Calculated properties

Calculations on (0001) cleavage with P replacing Ru atoms at the fracture plane in Ru (space group P63/mmc) (phosphorus sheet concentration 3.95/nm², equivalent to 1 in every 4 primitive planar cells, neutral supercell, split at an interlayer distance of 2.13 Å) with PBEsol on rescaled r²SCAN geometries (remark: not checked against measurements) yield a rigid ΔW_sep per P atom (doped minus pure crystal) of -1.77 eV, a σ_max of the rigid traction–separation curve (estimated at the r²SCAN peak position) of 35.6 GPa and a peak traction change Δσ_max/σ_max,0 relative to the pure crystal (estimated at the r²SCAN peak opening) of -15.3 %.